DFT results

- Cs2KI3(11-20) (P-3m1, trigonal), 7.9 Å film: HSE06 electron affinity (EA) 1.51 eV